Calculated properties

GaAlO3 (space group Cm), +1.2% shear strain between [001] and [010] by LDA => electron band mass 0.30 mₑ
SnZnO2 (tin zinc oxide) (space group P4mm, no. 99) by PBEsol+D3(BJ) (remark: doubtful) => electron band mass 0.32 mₑ
CaHgGeSe3 (space group P-6) by LDA => electron band mass 1.49 mₑ
TiO2 (space group Fm-3m), on the lattice of ZrO2 by LAK => electron band mass 1.20 mₑ; vs measured: unstrained TiO2 (anatase, I41/amd): electron mass = 1 m_e (approximate)
NaCO2 (space group P21/c), -0.5% uniaxial strain along [010] by PBEsol => electron band mass 3.15 mₑ
ordered Hf0.6Zr0.4O2 (space group R-3m, no. 166), ε_biax = +3% in the (10-10) plane by PBEsol => electron band mass 1.01 mₑ
β-tridymite silica, under an applied pressure of 4 GPa by r2SCAN => electron band mass 0.61 mₑ; vs measured: SiO2 (amorphous): electron mass = 0.5 m_e (film, tunnelling effective mass, thermally grown thin oxide, Fowler-Nordheim tunnelling)
ordered Si1.5Ge1.5N4 (space group Pm, no. 6), ε_biax = -0.75% in the (001) plane by PBE => electron band mass 0.45 mₑ
AlB3N4 (space group P-4m2), +3% biaxial strain in the (110) plane by PBE => electron band mass 0.49 mₑ
ordered Mg0.5Zn0.5SiO3 (space group R3, no. 146), uniaxially strained by -3.6% along [11-20] by PBEsol => electron band mass 0.39 mₑ
ZnSnCl6 (zinc tin chloride), sheet by PBEsol => electron band mass 1.54 mₑ
ordered Sn0.25Ge0.5Si0.25O2 (space group Cmm2, no. 35) by PBE => electron band mass 0.25 mₑ